crystal	space group	system	functional	remark	result
Cd4Hg3Te7	R3m	Mn substituting for Cd (site 3 of 4), 1 in 12	PBEsol	doubtful: the moment doesn't fit the electron count, so bands are partly filled on this k-mesh	net spin magnetisation per cell 4.778 μB; highest spin magnetic moment among all atomic sites 4.229 μB
RuTa3	Pm-3n	neutral Ta-site vacancy, 32-atom cell, Ta-rich growth conditions	PBEsol	-	formation energy E_f 3.69 eV
Bi3Li4SbSr4	I4mm	-	HSE06	-	density 5.403 g/cm3; mean nearest-neighbor separation 3.069 angstrom; a-axis lattice constant 6.795 angstrom; unit-cell parameter c 15.00 angstrom; average nearest-neighbor distance around Bi (CN = 4) 2.936 angstrom; average nearest-neighbor distance around Sb (CN = 4) 2.892 angstrom
ZrSnS3Se	Pmn21	sheet, 2 layers	r2SCAN+D3(BJ)-ATM	doubtful	valence band maximum below the vacuum level 6.64 eV